Calculated properties

PdSe2 (space group P63/mmc)
functional: TPSS
remark: doubtful: it includes the strain energy of another functional's geometry
total energy with respect to the pyrite-type structure: 203.4 meV per atom

MnS2 (space group Fd-3m)
functional: DFT (LDA)
remark: doubtful: it includes the strain energy of another functional's geometry
total energy with respect to the pyrite-type structure: 107.8 meV per atom

RhSe<sub>2</sub> (space group P-3m1)
functional: optB86b-vdW
remark: doubtful: it includes the strain energy of another functional's geometry
total energy with respect to the pyrite-type structure: 35.60 meV per atom

laurite (RuS<sub>2</sub>), starting from the P1 structure
functional: r²SCAN+rVV10
remark: doubtful: it includes the strain energy of another functional's geometry
total energy with respect to the pyrite-type structure: -0.010 meV per atom

PtAs2 (space group P-3m1), started as C2/m
functional: MACE-MPA-0 (machine-learned potential)
remark: doubtful: it includes the strain energy of another functional's geometry
total energy with respect to the pyrite-type structure: 361.7 meV per atom